Simulation summary

| Crystal | Symmetry | Theory | Result | experiment |
|---|---|---|---|---|
| Pb3SeTe2 | P-6m2 | HSE06@PBE | calculated electronic band gap 0.78 eV | - |
| A15 PtNb₃ | Pm3̄n, #223 | r2SCAN meta-GGA | lattice constant a 5.168 angstrom; density ρ 11.40 g/cm³; mean NN distance 2.660 angstrom; shortest center-to-vertex distance in the Pt coordination polyhedron 2.889 angstrom; longest Pt bond length in the first coordination shell 2.889 angstrom | a = 5.153 Å, density 11.5 g/cm³ |